{"formula": "YAgSSe", "sg": "Cmm2", "case": "+1.5% uniaxial strain along [010]", "xc": "r2SCAN", "energy relative to the unstrained cell [meV/atom]": 1.418, "uniaxial stress, positive in tension [GPa]": 1.299}
{"formula": "SrRh2SiAs", "sg": "I4mm", "xc": "PBEsol", "lowest optical phonon at the zone centre (negative if imaginary) [cm⁻¹]": 130.8, "resistivity from phonons at 300 K (in the basal plane) [μΩ cm]": 39.95, "resistivity from phonons at 300 K (along c) [μΩ cm]": 27.71, "electron-phonon coupling constant λ": 0.365, "electrons' mean free path at 300 K [nm]": 5.517}